DFT results

Lu-Sc-Ru-Al compound Lu$_{3}$Sc$_{3}$Ru$_{4}$Al$_{2}$ in No. 139
functional: OFR2
remark: doubtful: it includes the strain energy of another functional's geometry
excess enthalpy over a mechanical mixture of P4/mmm Sc$_{3}$Ru$_{2}$Al and P4/mmm Lu$_{3}$Ru$_{2}$Al: 10.55 meV atom⁻¹